First-principles data

Within r2SCAN meta-GGA, In6P5As [C2] is found to have a mean electron mass of 0.06 m_e.
ordered K0.6Na0.4I(010) [Immm] (t_film = 10.3 Å) was studied in HSE06 hybrid DFT, where its theoretical band gap equals 4.8 eV.
A neutral Al vacancy defect (site 3 of 3) in TaCo6Al5 [Cmmm] (36-atom supercell) was studied in DFT (PBEsol), where its density of states within about 0.4 eV of the Fermi level equals 0.614 states/eV per atom, its spin polarisation near the Fermi level equals 7.71 %, its net spin moment of the cell equals 1.96 μB and its largest spin moment on one atom equals 0.290 μB.
Within r²SCAN+D4, Zn at the Cd position (site 3 of 3) in CuCd6InO8 [P-42m] (sublattice concentration 1/12) is found to have a density of states within about 0.4 eV of the Fermi level of 0.131 states/eV per atom, a spin polarisation near the Fermi level of -56.50 %, a net spin moment of the cell of 1.079 μB and a largest spin moment on one atom of 0.432 μB.
Cd at the Zn position in CaRhZn [C2/m] (sublattice concentration 1/12) was studied in HSE06 hybrid DFT, where its substitution energy equals 0.4 eV.
Se at the O position (site 3 of 3) in dicalcium aluminate [Ima2] (sublattice concentration 1/20) was studied in HSE06 hybrid DFT, where its theoretical widest gap near the Fermi level equals 4.995 eV and its theoretical gap between filled and empty levels equals 4.995 eV.
Within r2SCAN meta-GGA, Cu2Ru3O8 [C2/m] is found to have a density of states within about 0.4 eV of the Fermi level of 0.472 states/eV per atom, a spin polarisation near the Fermi level of -35.80 % and a largest spin moment on one atom of 1.161 μB.
Within PBE0, Ga4SnSb2S [Fmm2] is found to have a volume of 27 Å³/atom.